1. PbCuAs₂O₇ (P2₁/c, monoclinic): r²SCAN+U 6s orbital population per Pb atom (occupied states) 1.9, lead 6s band centre (filled states only, valence band top at zero) -4.81 eV, 6p orbital population per Pb atom (occupied states) 0.8, lead 6p band centre (filled states only, valence band top at zero) -3.24 eV, 3d orbital population per Cu atom (occupied states) 9.2, copper 3d band centre (filled states only, valence band top at zero) -3.14 eV
2. Tm₂Ni₂Sn (P4/mbm, tetragonal): r²SCAN (remark: metallic, and in good metals electrons carry most of the heat) electron thermal conductivity k_e at 300 K (WF law) 29 W/m-K, B/G ratio 2.44, P-wave velocity V_P 3.89 km s⁻¹, transverse wave speed c_T 2.01 km s⁻¹, v_m 2.25 km s⁻¹, θ_D 252 K, lower limit of lattice thermal conductivity 0.62 W/m-K
3. Co3Pt12Cu (P4/mmm): r²SCAN + spin-orbit coupling magnetocrystalline anisotropy constant 0.28 MJ/m³, magnetocrystalline anisotropy energy 0.13 meV per magnetic atom, spin-only magnetisation 0.48 T
4. Ba6RhPdAu (P-31c): r²SCAN average Bader volume of Ba 42.9 Å3, average Bader volume of Rh 44.1 Å3, average Bader volume of Pd 44.1 Å3, average Bader volume of Au 53.3 Å3
5. YScB₄ (P6/mmm, hexagonal): r²SCAN unscreened plasma frequency 5.18 eV, rms electron group velocity at E_F 6.29 ×10⁵ m/s, electrical resistivity times electron MFP 11.7 ×10⁻¹⁶ Ω m², smallest intraband plasma frequency 4.73 eV, plasma frequency along the direction where it is highest 5.39 eV, figure of merit ρλ along the optimal transport axis 10.6 ×10⁻¹⁶ Ω m²
6. HfPdAl (Pnma, orthorhombic): r²SCAN unscreened plasma frequency 3.58 eV, rms electron group velocity at E_F 3.88 ×10⁵ m/s, electrical resistivity times electron MFP 15.7 ×10⁻¹⁶ Ω m², smallest intraband plasma frequency 2.81 eV, plasma frequency along the direction where it is highest 4.63 eV, figure of merit ρλ along the optimal transport axis 9.50 ×10⁻¹⁶ Ω m²
7. RaLuAgS₃ (C2/m, monoclinic): r²SCAN mean Bader effective charge Q_B of Ag 0.38 e, mean Bader effective charge Q_B of Ra 1.50 e, mean Bader effective charge Q_B of Lu 2.02 e, mean Bader effective charge Q_B of S -1.30 e
8. C₁₄H₁₄O₆ (P1̄, triclinic): r²SCAN+rVV10 VB1–VB2 splitting 0.24 eV
9. ordered NiSb₀.₅As₁.₅ (Pm, monoclinic): r²SCAN volume 17.4 Å³ per atom
10. MoRh₂Cu (I4/mmm, tetragonal): r²SCAN lightness (L*) 82, CIE a* 1, CIE b* -4, chroma C* 4
11. HfCu₂Zn₁₀ (Fmmm, orthorhombic): r²SCAN (remark: metallic, and in good metals electrons carry most of the heat) B/G ratio 1.82, P-wave velocity V_P 4.80 km s⁻¹, transverse wave speed c_T 2.70 km s⁻¹, v_m 3.01 km s⁻¹, θ_D 371 K, lower limit of lattice thermal conductivity 0.98 W/m-K
12. La₅Ir₂Sn (I4/mcm, tetragonal): r²SCAN average Bader volume of La 25.8 Å3, average Bader volume of Ir 31.1 Å3, average Bader volume of Sn 43.8 Å3
13. Ba2TiS4 (I4/mmm): r²SCAN+rVV10 E_hull 18 meV/atom, cohesive energy 5.22 eV per atom, density ρ 4.24 g/cm^3
14. Y2HfIr4Si3 (P-4m2): r²SCAN unscreened plasma energy of the conduction electrons 3.19 eV, lowest bare plasma energy over all polarisations 2.59 eV, ħω of the lowest plasmon 18.76 eV, solar absorptance of an opaque sample 52 %, T_lum (film thickness 10 nm) 30 %, hyperbolic bandwidth 0.00 eV
15. SrAg₂As₂ (I4/mmm, tetragonal): r²SCAN ε″ (interband, 0.5 eV) 20, ε″ (interband, 0.75 eV) 14, ε″ (interband, 1 eV) 13, ε″ (interband, 1.25 eV) 14, ε″ (interband, 1.5 eV) 15, ε″ (interband, 2 eV) 12
16. NaInP₂S₇ (C2, monoclinic): r²SCAN E_hull 20 meV/atom, cohesive energy 3.39 eV per atom, density ρ 2.48 g/cm^3